compound & space group & case & method & remark & result \\
\hline
PbCdOCl2 & P21/c & - & r2SCAN+rVV10 & - & mean electron effective mass 0.70 electron masses \\
InCsBr$_3$ & R-3 & In$_{i}^{×}$, vs. pure elements, 30 atoms/cell & r2SCAN+D4+SOC & doubtful: it includes the strain energy of another functional's geometry & formation energy 1.21 eV \\